Formula & System & Functional & Remark & Quadrupole coupling C_Q of ¹⁷O [MHz] \\
\hline
low-density amorphous InGaZnO$_{4}$ (5.24 g/cm³) & O atom (bonded to 3 In and 1 Zn; 3.81 Å from the defect) at an O vacancy (charge +2; the missing O was bonded to 1 In, 1 Ga and 1 Zn; nearest metals In at 2.3 Å, Zn at 2.4 Å, Ga at 2.8 Å, In at 3.1 Å and Ga at 3.4 Å) & LAK on r2SCAN geometries & such values missed their lab check; a learned potential made the glass & 3.06 \\